Computed values

1. zinc telluride, (10-10)-oriented film, approximately 11 Å thick, with O on the outermost Te sites: HSE06@PBE ionization energy 5.67 eV
2. Sn2K2AsSb(11-20) (space group P3m1, no. 156), film thickness 4.3 Å: PBE ionization energy 3.13 eV